Computed values

Crystal & Symmetry & Case & Theory & Remark & Result \\
\hline
MnAu$_2$Zn & - & (110) film, approximately 9 Å thick & r2SCAN & - & density of states within about 0.2 eV of the Fermi level 0.388 states/eV per atom; spin polarisation near the Fermi level -6.05 %; largest spin moment on one atom 4.455 μB \\
Hf$_4$ZnGa(101) & No. 124 & 6.1-Å-thick slab & rev-vdW-DF2 & - & work function 3.94 eV \\
RhAl$_3$ & No. 194 & silicon atom occupying an aluminum lattice site (3-fold site), 1 out of 24 & r2SCAN & - & density of states within about 0.4 eV of the Fermi level 0.223 states/eV per atom \\
Mg$_4$NbPd$_5$(101) & No. 123 & 8.7-Å-thick slab & PBEsol & - & work function 3.88 eV \\
Nb$_8$Ru(101) & No. 139 & 9.2-Å-thick slab & HSE06 & - & theoretical band gap 0.00 eV \\
AuGa & No. 194 & - & HSE06 & - & density of states within about 0.2 eV of the Fermi level 0.285 states/eV per atom; mean Fermi velocity 12.32 10⁵ m/s \\
HfZrTa2Se8 & Cm & Sb substituting for Se (site 6 of 8), 1 in 16 & rVV10 & - & substitution energy 1.65 eV \\
Sb$_5$Se$_8$(001) & No. 216 & 11.7-Å-thick slab & HSEsol & - & theoretical band gap 0.00 eV \\
BaMg$_2$Ge$_2$(100) & No. 139 & 6.9-Å-thick slab & LDA & doubtful: it includes the strain energy of another functional's geometry & surface energy 1.10 J/m2 \\
MnAu$_4$Ag & No. 123 & nickel atom occupying a manganese lattice site, 1 out of 4 & r2SCAN & not the ground state & lattice constant a 3.381 Å; lattice constant c 8.947 Å; mean distance from the doped site to its 10 nearest neighbours 2.781 Å; change in volume per atom -1.288 % \\
Cu$_2$HgGeS$_2$Te$_2$(110) & No. 42 & 8.7-Å-thick slab & HSE06 & doubtful: it includes the strain energy of another functional's geometry & surface energy 0.48 J/m2 \\
ScTi$_2$Ga$_4$(101) & No. 139 & 12.5-Å-thick slab & BEEF-vdW & - & density of states within about 0.2 eV of the Fermi level 0.969 states/eV per atom \\
MgCd$_3$Hg$_3$S$_7$ & No. 1 & copper atom occupying a cadmium lattice site (site 1 of 3), 1 out of 6 & PBEsol & doubtful: the moment doesn't fit the electron count, so bands are partly filled on this k-mesh & net spin moment of the cell 0.533 μB; largest spin moment on one atom 0.156 μB \\
NiAu$_2$Zn$_3$(101) & No. 123 & 8.6-Å-thick slab & r²SCAN+rVV10 & - & surface energy 1.52 J/m2 \\
Fr$_3$Cu$_3$Sb$_2$ & No. 166 & - & HSE06 & - & bulk modulus 16 GPa \\
AlB2P2As & C2 & - & PBEsol & - & lowest optical phonon at the zone centre (negative if imaginary) 130.2 cm⁻¹ \\